Computed values

1. calcium aluminum niobium oxide Ca2AlNbO6 (space group P4/mmm): PBE (remark: doubtful) hole mass (harmonic mean over directions) 1.216 m_e
2. indium gallium aluminum nitride In2GaAl3N6 (space group P3m1): LDA (remark: doubtful) hole mass (harmonic mean over directions) 0.810 m_e
3. Zn5SSe3Te (space group Imm2), -1.5% biaxial strain in the (001) plane: PBEsol (remark: doubtful) hole mass (harmonic mean over directions) 0.241 m_e
4. lanthanum yttrium scandium oxide LaYSc2O6 (space group Pm): PBE (remark: doubtful) hole mass (harmonic mean over directions) 2.351 m_e
5. barium titanium tin oxide Ba2TiSnO6 (space group P4/mmm), ε_biax = +1% in the (110) plane: r²SCAN (remark: doubtful) hole mass (harmonic mean over directions) 1.198 m_e
6. magnesium cadmium zinc oxide MgCdZn2O4 (space group P1): PBEsol+D3 hole mass (harmonic mean over directions) 0.551 m_e, energy relative to the Pm order -2.801 meV/atom
7. InGa2Al2P5 (space group R3m): RPBE hole mass (harmonic mean over directions) 0.332 m_e
8. gallium aluminum antimonide Ga5AlSb6 (space group P3m1), at 4.5 GPa: r2SCAN+rVV10 hole mass (harmonic mean over directions) 0.114 m_e
9. magnesium metasilicate (space group Imm2), initial space group Imm2: PBE+D3 hole mass (harmonic mean over directions) 1.223 m_e
10. Pb1 Se1 Te1 Zn1 (space group P3m1): LDA hole mass (harmonic mean over directions) 0.481 m_e
11. InGaAl2O6 (space group R3), +0.5% biaxial strain in the (0001) plane: PBE hole mass (harmonic mean over directions) 1.758 m_e, energy relative to the unstrained cell 0.604 meV/atom, mean in-plane stress, positive in tension 2.253 GPa
12. Ag1 Al1 S1 Se1 (space group Cc): PBE hole mass (harmonic mean over directions) 0.500 m_e